Simulation summary

crystal & space group & system & theory & remark & b(⁶¹Ni) (A∥ = a_iso + 2b) [MHz] \\
\hline
α-Al2O3 & R-3c & Ni on Al's site, charge -2, spin 1/2, about C1 symmetry, nucleus: Ni with 4 O at 1.97 to 2.24 Å, part of the defect and with the most spin & HSE06 hybrid DFT & transition-metal guests' couplings missed their lab check; the orbital term is left out, and may be large & -87.7 \\
zinc-blende boron nitride & - & nickel atom occupying a boron lattice site, charge +1, spin 1, about Cs symmetry, nucleus: Ni with 4 N at 1.77 Å, part of the defect and with the most spin & DD-PBE0 on HSE06 geometries & transition-metal guests' couplings missed their lab check; the orbital term is left out, and may be large & 29.0 \\
elemental silicon-I & - & nickel-indium pair (Ni_i–In_Si), charge 0, spin 1/2, about Cs symmetry, nucleus: Ni with 5 Si at 2.27 to 2.37 Å and 1 In at 2.53 Å, part of the defect and with the most spin & PBEsol on HSE06 geometries & transition-metal guests' couplings missed their lab check; the orbital term is left out, and may be large & 14.9 \\